formula & space group & system & functional & remark & smallest-magnitude principal value of the ¹⁷O hyperfine tensor [MHz] & intermediate-magnitude principal value of the ¹⁷O hyperfine tensor [MHz] & largest-magnitude principal value of the ¹⁷O hyperfine tensor [MHz] & core spin-polarisation contribution to A_iso(¹⁷O) [MHz] \\
\hline
monoclinic HfO2 & P2_1/c & Lu–La complex (Lu_Hf–La_Hf), charge -1, spin 1/2, about C1 symmetry, nucleus: O with 1 Hf at 2.07 Å, 1 O at 2.13 Å, 1 Lu at 2.14 Å and 1 La at 2.30 Å, with the most spin & DFT-HSE06 & this charge is never the stable one & 32.4 & 33.7 & -231 & 75.6 \\